Calculated properties

r2SCAN predicts that a (11-20)-oriented surface of TiHf2NbC4 (space group R3m, #160) (8.0 Å thick film) has a work function of 3.65 eV.
LDA predicts that the point defect B_i^0 in Y3AsS2 (space group Immm, #71) (30-atom simulation cell) has a density of states within about 0.4 eV of the Fermi level of 0.367 states/eV per atom.
PBEsol gives the point defect K_Sr in SrMg4Ge3 (space group P4/mmm, #123) (on 1 of 4 sublattice sites) a density of states within about 0.4 eV of the Fermi level of 0.203 states/eV per atom.
HSE06 gives a neutral Cu-on-As antisite in CaCu6As2 (space group P4/mmm) (36-atom cell) a density of states within about 0.4 eV of the Fermi level of 0.217 states/eV per atom.
HSE06 gives the point defect Si_Ni in 2H-BaNiO3 (on 1 of 6 sublattice sites) a calculated widest gap near the Fermi level of 3.252 eV and a calculated gap between filled and empty levels of 3.252 eV.
v2-sregTM gives a (100)-oriented surface of Mo3IrPt2 (space group P2/m, #10) (4.9 Å thick film) a work function of 5.18 eV.
r2SCAN+SOC gives the (110) surface of Ta5Ru (space group P4/mmm) (6.8 Å film) a work function of 4.68 eV.
PBEsol gives the point defect Cu_Al in Fe2Al3Si (space group Fd-3m, #227) (on 1 of 12 sublattice sites) a substitution energy of 0.51 eV.
HSE06 predicts that Ag substituting for Mg in MgGeP2 (space group I-42d) (10% Ag) has a calculated widest gap near the Fermi level of 1.333 eV, a calculated gap between filled and empty levels of 0.233 eV, a net spin moment of the cell of 1 μB and a largest spin moment on one atom of 0.136 μB. In the lab, undoped MgGeP2 (sphalerite, F-43m) shows a band gap of 2.0 eV.
SevenNet-l3i5+D3(BJ) (machine-learned potential) predicts that the point defect V_Si^0 (next to 3 C) in Si7C4Ge3 (space group R3, #146) (42-atom cell, μ_i = μ_i(pure element)) has a formation energy of 1.29 eV.
MS-B86bl gives a (10-10)-oriented surface of MgZrSb2 (space group P-3m1, #164) (3.5 Å thick film) a density of states within about 0.2 eV of the Fermi level of 0.427 states/eV per atom.
LDA predicts that a (001)-oriented surface of NiCu2Sn4 (space group C2/m, #12) (10.3 Å thick film) has a density of states within about 0.2 eV of the Fermi level of 0.394 states/eV per atom.
SevenNet-0 (machine-learned potential) predicts that the point defect V_Ba^0 (site 1 of 3) in Ba7Au2In2 (space group C2/m, #12) (33-atom cell, μ_i = μ_i(pure element)) has a formation energy of 0.94 eV.
SCAN+rVV10 gives the point defect V_Pt^0 (site 5 of 5) in La2Pt8P (space group Cm, #8) (33-atom simulation cell) a density of states within about 0.4 eV of the Fermi level of 0.440 states/eV per atom.
PBEsol gives a 2D sheet of NiCuS4 a work function of 4.99 eV.
r2SCAN gives a (100)-oriented surface of Pd8SbSe2 (space group C2/m, #12) (7.0 Å thick film) a work function of 4.72 eV.